Crystal  Space group  System  Functional  Work function Φ [eV]
Ag8Sb  #139  (100) face, 8.7 Å thin film  PBEsol  4.3
Pt5Pd  #123  (110) face, 5.9 Å thin film  r2SCAN  5.6
Nb5Al  #65  (010) face, 20.4 Å thin film  BEEF-vdW  4.9
Ba2Rh  P42/mnm  (100) surface, 10.7 Å film  r2SCAN+SOC  2.1